First-principles data

scalar-relativistic MP2 gives a pair of neutral Mg and Lu atoms in vacuum (lowest-energy electronic solution found, head-on encounter, energy as E_CM) (remark: not checked against measurements) a r_min at 1 eV of 2.488 Å, a r_min at 3 eV of 2.089 Å, a r_min at 10 eV of 1.659 Å, a r_min at 30 eV of 1.328 Å, a r_min at 100 eV of 1.012 Å and a r_min at 300 eV of 0.750 Å.

scalar-relativistic Hartree-Fock gives an isolated pair of neutral Nb and Sb atoms (lowest electronic state found, head-on collision, by centre-of-mass energy) (remark: not checked against measurements) a r_min at 1 eV of 2.274 Å, a r_min at 3 eV of 2.114 Å, a r_min at 10 eV of 1.838 Å, a r_min at 30 eV of 1.557 Å, a r_min at 100 eV of 1.240 Å and a r_min at 300 eV of 0.956 Å.

scalar-relativistic Hartree-Fock predicts that an isolated pair of neutral Ru and Ag atoms (lowest electronic state found, head-on collision, by centre-of-mass energy) (remark: not checked against measurements) has a r_min at 1 eV of 2.248 Å, a r_min at 3 eV of 2.050 Å, a r_min at 10 eV of 1.771 Å, a r_min at 30 eV of 1.480 Å, a r_min at 100 eV of 1.172 Å and a r_min at 300 eV of 0.925 Å.

scalar-relativistic LDA predicts that a pair of neutral Be and Nb atoms in vacuum (lowest-energy electronic solution found, head-on encounter, energy as E_CM) (remark: not checked against measurements) has a r_min at 1000 eV of 0.3505 Å and a r_min at 3000 eV of 0.2083 Å.

scalar-relativistic ωB97M-V predicts that an isolated pair of neutral Ni atoms (lowest electronic state found, head-on collision, by centre-of-mass energy) (remark: not checked against measurements) has a r_min at 1000 eV of 0.527 Å and a r_min at 3000 eV of 0.377 Å.

scalar-relativistic ωB97M-V gives a pair of neutral Mg and Sr atoms in vacuum (lowest-energy electronic solution found, head-on encounter, energy as E_CM) (remark: not checked against measurements) a r_min at 1000 eV of 0.4926 Å and a r_min at 3000 eV of 0.3207 Å.

scalar-relativistic r²SCAN predicts that an isolated pair of neutral Mn and Lu atoms (lowest electronic state found, head-on collision, by centre-of-mass energy) (remark: not checked against measurements) has a r_min at 1000 eV of 0.624 Å and a r_min at 3000 eV of 0.4519 Å.

scalar-relativistic r²SCAN predicts that a pair of neutral Ni and Ta atoms in vacuum (lowest-energy electronic solution found, head-on encounter, energy as E_CM) (remark: not checked against measurements; lacks spin-orbit coupling, which matters here) has a r_min at 1 eV of 1.658 Å, a r_min at 3 eV of 1.588 Å, a r_min at 10 eV of 1.449 Å, a r_min at 30 eV of 1.273 Å and a r_min at 100 eV of 1.052 Å.

scalar-relativistic r²SCAN gives a pair of neutral Sr and W atoms in vacuum (lowest-energy electronic solution found, head-on encounter, energy as E_CM) (remark: not checked against measurements; lacks spin-orbit coupling, which matters here) a r_min at 1 eV of 2.198 Å, a r_min at 3 eV of 1.982 Å, a r_min at 10 eV of 1.702 Å, a r_min at 30 eV of 1.463 Å and a r_min at 100 eV of 1.183 Å.

scalar-relativistic r²SCAN gives an isolated neutral Xe–Xe atom pair (lowest-energy electronic solution found, head-on encounter, energy as E_CM) (remark: this method missed its lab check on noble gases' repulsion below 80 eV) a r_min at 1000 eV of 0.756 Å and a r_min at 3000 eV of 0.539 Å.

scalar-relativistic r²SCAN predicts that a pair of neutral Co and Kr atoms in vacuum (lowest-energy electronic solution found, head-on encounter, energy as E_CM) (remark: not checked against measurements; r2SCAN's free Co atom has a configuration that isn't the lowest in CCSD(T)) has a r_min at 1 eV of 2.062 Å, a r_min at 3 eV of 1.812 Å, a r_min at 10 eV of 1.534 Å, a r_min at 30 eV of 1.287 Å and a r_min at 100 eV of 1.016 Å.

scalar-relativistic Hartree-Fock gives a pair of neutral He and Co atoms in vacuum (lowest-energy electronic solution found, head-on encounter, energy as E_CM) (remark: not checked against measurements) a r_min at 1 eV of 1.920 Å, a r_min at 3 eV of 1.426 Å, a r_min at 10 eV of 1.048 Å, a r_min at 30 eV of 0.783 Å, a r_min at 100 eV of 0.535 Å and a r_min at 300 eV of 0.3633 Å.

scalar-relativistic LDA predicts that an isolated pair of neutral N and I atoms (lowest electronic state found, head-on collision, by centre-of-mass energy) (remark: not checked against measurements) has a r_min at 1 eV of 1.505 Å, a r_min at 3 eV of 1.447 Å, a r_min at 10 eV of 1.323 Å, a r_min at 30 eV of 1.152 Å, a r_min at 100 eV of 0.915 Å and a r_min at 300 eV of 0.673 Å.

scalar-relativistic CCSD(T) predicts that a pair of neutral Be and Kr atoms in vacuum (lowest-energy electronic solution found, head-on encounter, energy as E_CM) (remark: not checked against measurements) has a r_min at 1 eV of 2.254 Å, a r_min at 3 eV of 1.758 Å, a r_min at 10 eV of 1.376 Å, a r_min at 30 eV of 1.086 Å, a r_min at 100 eV of 0.773 Å and a r_min at 300 eV of 0.532 Å.

scalar-relativistic Hartree-Fock gives a pair of neutral B and Pd atoms in vacuum (lowest-energy electronic solution found, head-on encounter, energy as E_CM) (remark: not checked against measurements) a r_min at 1000 eV of 0.3851 Å and a r_min at 3000 eV of 0.2452 Å.

scalar-relativistic PBE0 predicts that a pair of neutral Ar and Y atoms in vacuum (lowest-energy electronic solution found, head-on encounter, energy as E_CM) (remark: not checked against measurements) has a r_min at 1000 eV of 0.546 Å and a r_min at 3000 eV of 0.3732 Å.

scalar-relativistic LDA predicts that an isolated pair of neutral As and Tl atoms (lowest electronic state found, head-on collision, by centre-of-mass energy) (remark: not checked against measurements; lacks spin-orbit coupling, which matters here) has a r_min at 1 eV of 1.914 Å, a r_min at 3 eV of 1.817 Å, a r_min at 10 eV of 1.638 Å, a r_min at 30 eV of 1.424 Å and a r_min at 100 eV of 1.166 Å.

scalar-relativistic MP2 gives a pair of neutral P and Xe atoms in vacuum (lowest-energy electronic solution found, head-on encounter, energy as E_CM) (remark: not checked against measurements) a r_min at 1000 eV of 0.578 Å.

scalar-relativistic ωB97M-V gives a pair of neutral Mn and Hg atoms in vacuum (lowest-energy electronic solution found, head-on encounter, energy as E_CM) (remark: not checked against measurements) a r_min at 1000 eV of 0.653 Å and a r_min at 3000 eV of 0.4726 Å.

scalar-relativistic r²SCAN gives a pair of neutral K and Mo atoms in vacuum (lowest-energy electronic solution found, head-on encounter, energy as E_CM) (remark: not checked against measurements) a r_min at 1 eV of 2.325 Å, a r_min at 3 eV of 2.006 Å, a r_min at 10 eV of 1.652 Å, a r_min at 30 eV of 1.356 Å, a r_min at 100 eV of 1.052 Å and a r_min at 300 eV of 0.810 Å.

scalar-relativistic CCSD(T) gives an isolated pair of neutral Zn and Re atoms (lowest electronic state found, head-on collision, by centre-of-mass energy) (remark: not checked against measurements; lacks spin-orbit coupling, which matters here) a r_min at 1 eV of 2.277 Å, a r_min at 3 eV of 1.991 Å, a r_min at 10 eV of 1.672 Å and a r_min at 100 eV of 1.111 Å.

scalar-relativistic PBE0 gives a pair of neutral As and Re atoms in vacuum (lowest-energy electronic solution found, head-on encounter, energy as E_CM) (remark: not checked against measurements) a r_min at 1000 eV of 0.670 Å and a r_min at 3000 eV of 0.4963 Å.

scalar-relativistic CCSD(T) predicts that an isolated pair of neutral Br and Y atoms (lowest electronic state found, head-on collision, by centre-of-mass energy) (remark: not checked against measurements) has a r_min at 1 eV of 1.904 Å, a r_min at 3 eV of 1.838 Å, a r_min at 10 eV of 1.683 Å, a r_min at 30 eV of 1.459 Å, a r_min at 300 eV of 0.877 Å and a r_min at 1000 eV of 0.626 Å.

scalar-relativistic ωB97M-V gives a pair of neutral C and W atoms in vacuum (lowest-energy electronic solution found, head-on encounter, energy as E_CM) (remark: not checked against measurements; lacks spin-orbit coupling, which matters here) a r_min at 1 eV of 1.325 Å, a r_min at 3 eV of 1.285 Å, a r_min at 10 eV of 1.189 Å, a r_min at 30 eV of 1.041 Å and a r_min at 100 eV of 0.837 Å.

scalar-relativistic LDA predicts that an isolated pair of neutral Na and Ru atoms (lowest electronic state found, head-on collision, by centre-of-mass energy) (remark: not checked against measurements) has a r_min at 1 eV of 1.853 Å, a r_min at 3 eV of 1.696 Å, a r_min at 10 eV of 1.446 Å, a r_min at 30 eV of 1.216 Å, a r_min at 100 eV of 0.948 Å and a r_min at 300 eV of 0.705 Å.

scalar-relativistic CCSD(T) predicts that a pair of neutral Cr and Lu atoms in vacuum (lowest-energy electronic solution found, head-on encounter, energy as E_CM) (remark: not checked against measurements) has a r_min at 30 eV of 1.283 Å, a r_min at 100 eV of 1.037 Å, a r_min at 300 eV of 0.830 Å, a r_min at 1000 eV of 0.620 Å and a r_min at 3000 eV of 0.4474 Å.

scalar-relativistic Hartree-Fock predicts that an isolated pair of neutral Br and La atoms (lowest electronic state found, head-on collision, by centre-of-mass energy) (remark: not checked against measurements) has a r_min at 1 eV of 2.101 Å, a r_min at 3 eV of 2.017 Å, a r_min at 10 eV of 1.829 Å, a r_min at 30 eV of 1.575 Å, a r_min at 100 eV of 1.250 Å and a r_min at 300 eV of 0.952 Å.

scalar-relativistic LDA predicts that a pair of neutral Zn and La atoms in vacuum (lowest-energy electronic solution found, head-on encounter, energy as E_CM) (remark: not checked against measurements) has a r_min at 1000 eV of 0.649 Å and a r_min at 3000 eV of 0.4625 Å.

scalar-relativistic r²SCAN predicts that a pair of neutral Si and Bi atoms in vacuum (lowest-energy electronic solution found, head-on encounter, energy as E_CM) (remark: not checked against measurements) has a r_min at 300 eV of 0.841 Å, a r_min at 1000 eV of 0.596 Å and a r_min at 3000 eV of 0.4137 Å.

scalar-relativistic r²SCAN gives a pair of neutral N and Si atoms in vacuum (lowest-energy electronic solution found, head-on encounter, energy as E_CM) (remark: not checked against measurements; the basis may hold a barely bound electron too tightly) a r_min at 3000 eV of 0.1746 Å.

scalar-relativistic ωB97M-V gives a pair of neutral Cr and Pb atoms in vacuum (lowest-energy electronic solution found, head-on encounter, energy as E_CM) (remark: not checked against measurements; lacks spin-orbit coupling, which matters here) a r_min at 1 eV of 2.106 Å, a r_min at 3 eV of 1.954 Å, a r_min at 10 eV of 1.714 Å, a r_min at 30 eV of 1.459 Å and a r_min at 100 eV of 1.162 Å.

scalar-relativistic r²SCAN gives a pair of neutral Be and Y atoms in vacuum (lowest-energy electronic solution found, head-on encounter, energy as E_CM) (remark: not checked against measurements) a r_min at 1 eV of 1.914 Å, a r_min at 3 eV of 1.685 Å, a r_min at 10 eV of 1.332 Å, a r_min at 30 eV of 1.059 Å, a r_min at 100 eV of 0.780 Å and a r_min at 300 eV of 0.543 Å.